{"compound": "BN", "space_group": "F-43m", "system": "(110) APB, after a lateral shift from the ideal structure", "method": "r2SCAN", "expansion normal to the fault [Å]": 0.069}
{"compound": "(0001) intrinsic I2 fault in a disordered hcp Ru0.833Ta0.167 solid solution", "system": "in the absence of segregation", "method": "r2SCAN", "remark": "rough", "expansion normal to the fault [Å]": 0.05}
{"compound": "ZnO", "space_group": "P63mc", "system": "IDB* inversion domain boundary on (10-10), ε∥ = −2% (biaxial, in-plane, tension positive)", "method": "r2SCAN", "expansion normal to the fault [Å]": 0.064}
{"compound": "GaAs", "space_group": "F-43m", "system": "(110) APB, with lateral offset from the ideal structure, compressive in-plane strain of 2% along both axes", "method": "r2SCAN", "expansion normal to the fault [Å]": 0.046}
{"compound": "InP", "space_group": "P63mc", "system": "IDB* inversion domain boundary on (11-20)", "method": "r2SCAN", "expansion normal to the fault [Å]": 0.106}
{"compound": "TiC", "space_group": "Fm-3m", "system": "coherent twin boundary through the cations on (111)", "method": "r2SCAN", "remark": "rough", "expansion normal to the fault [Å]": -0.02}
{"compound": "WSi2", "space_group": "I4/mmm", "system": "(110) stacking fault, displacement vector 1/4[1-11], under 2% biaxial tension in the fault plane", "method": "r2SCAN", "remark": "rough", "expansion normal to the fault [Å]": -0.10}
{"compound": "the midpoint of the slip by 1/3[1-100] on (0001) in a random hcp Ru0.917Mo0.083 alloy", "system": "without segregation", "method": "r2SCAN", "remark": "rough", "expansion normal to the fault [Å]": 0.11}
{"compound": "Ru", "space_group": "Fm-3m", "system": "intrinsic-type stacking fault on the (111) plane", "method": "r2SCAN", "remark": "rough", "expansion normal to the fault [Å]": -0.10}
{"compound": "(111) intrinsic stacking fault in a zinc-blende InP0.75As0.25 random alloy", "system": "in the absence of segregation", "method": "r2SCAN", "expansion normal to the fault [Å]": 0.018}
{"compound": "Re", "space_group": "P63/mmc", "system": "deformation-type intrinsic stacking fault (I2) on (0001), ε∥ = −2% (biaxial, in-plane, tension positive)", "method": "r2SCAN", "remark": "rough", "expansion normal to the fault [Å]": 0.01}
{"compound": "AlTi", "space_group": "P4/mmm", "system": "(111) SISF, 1/6[11-2] shift, biaxially compressed by 2% parallel to the fault", "method": "r2SCAN", "remark": "rough", "expansion normal to the fault [Å]": -0.01}
{"compound": "Ge", "space_group": "Fd-3m", "system": "intrinsic stacking fault on (111), under 3% tensile strain along the plane's normal, counting the work against that constant stress", "method": "r2SCAN", "expansion normal to the fault [Å]": 0.019}
{"compound": "Pt", "space_group": "Fm-3m", "system": "intrinsic-type stacking fault on the (111) plane, 2% in-plane biaxial tension (strain)", "method": "r2SCAN", "remark": "rough", "expansion normal to the fault [Å]": 0.07}
{"compound": "Hf", "space_group": "P63/mmc", "system": "extrinsic stacking fault on (0001)", "method": "r2SCAN", "remark": "rough", "expansion normal to the fault [Å]": 0.15}
{"compound": "CdS", "space_group": "P63mc", "system": "(11-20) prismatic stacking fault, displacement vector 1/2[1-101]", "method": "r2SCAN", "expansion normal to the fault [Å]": 0.301}
{"compound": "the intrinsic stacking fault on (111) in a random fcc Ag0.75Cu0.25 alloy", "system": "without segregation", "method": "r2SCAN", "remark": "rough", "expansion normal to the fault [Å]": 0.03}
{"compound": "SiC", "space_group": "P63mc", "system": "stacking fault (2,3) on (0001), 6H polytype, Zhdanov numbers counted towards the Si face", "method": "r2SCAN", "expansion normal to the fault [Å]": 0.002, "step in an electron's potential energy across the fault (going towards the cation face) [eV]": 0.045}
{"compound": "(111) intrinsic stacking fault in a zinc-blende Zn0.667Mg0.333Se random alloy", "system": "in the absence of segregation", "method": "r2SCAN", "expansion normal to the fault [Å]": 0.007}
{"compound": "GaNi3", "space_group": "Pm-3m", "system": "complex stacking fault (combined antiphase boundary and intrinsic stacking fault) on (111), shift vector 1/6[11-2], laterally offset from the ideal fault structure", "method": "r2SCAN", "remark": "rough", "expansion normal to the fault [Å]": 0.01}
{"compound": "AlN", "space_group": "P63mc", "system": "IDB* inversion domain boundary on (10-10), 3% out-of-plane tensile strain, with work against the resulting constant stress counted in the energy", "method": "r2SCAN", "expansion normal to the fault [Å]": 0.036}
{"compound": "HfC", "space_group": "Fm-3m", "system": "coherent (111) twin boundary with anions at the boundary plane", "method": "r2SCAN", "remark": "rough", "expansion normal to the fault [Å]": 0.20}
{"compound": "CdTe", "space_group": "F-43m", "system": "intrinsic stacking fault on (111), with 2×10²⁰ free electrons per cm³", "method": "r2SCAN", "expansion normal to the fault [Å]": 0.021}
{"compound": "GaP", "space_group": "F-43m", "system": "coherent twin boundary with (111) as the twin plane, rotation twin, with 10×10²⁰ conduction electrons per cubic centimetre", "method": "r2SCAN", "expansion normal to the fault [Å]": 0.001}
{"compound": "Zn", "space_group": "P63/mmc", "system": "coherent twin boundary with (10-11) as the twin plane, after a lateral shift from the ideal structure", "method": "r2SCAN", "remark": "rough", "expansion normal to the fault [Å]": 0.09}
{"compound": "Cu3Pd", "space_group": "Pm-3m", "system": "antiphase boundary on (111), with a shift of 1/2[1-10]", "method": "r2SCAN", "remark": "rough", "expansion normal to the fault [Å]": -0.01}
{"compound": "ZnCu", "space_group": "Pm-3m", "system": "(112) APB, displacement vector 1/2[11-1]", "method": "r2SCAN", "remark": "rough", "expansion normal to the fault [Å]": 0.02}
{"compound": "halfway point of the 1/2[1-11](110) slip path in a random bcc W0.25Mo0.75 alloy", "system": "in the absence of segregation", "method": "r2SCAN", "remark": "rough", "expansion normal to the fault [Å]": 0.19}
{"compound": "AlAs", "space_group": "F-43m", "system": "antiphase boundary on (110), after sliding sideways from the ideal structure", "method": "r2SCAN", "expansion normal to the fault [Å]": 0.10}
{"compound": "Al", "space_group": "Fm-3m", "system": "three-layer twin on (111), for the two interfaces together", "method": "r2SCAN", "remark": "rough", "expansion normal to the fault [Å]": 0.05}
{"compound": "InAs", "space_group": "F-43m", "system": "coherent twin boundary on (111), a rotation twin, under 3% compressive strain along the plane's normal, counting the work against that constant stress", "method": "r2SCAN", "expansion normal to the fault [Å]": 0.011, "step in an electron's potential energy across the fault (going towards the cation face) [eV]": 0.017}
{"compound": "MgO", "space_group": "Fm-3m", "system": "coherent (111) twin boundary with cations at the boundary plane", "method": "r2SCAN", "expansion normal to the fault [Å]": 0.155}